Calculated properties

formula, symmetry, method, volume [Å³ per atom]
Pb2Li2STeF2, P4mm, rev-vdW-DF2, 20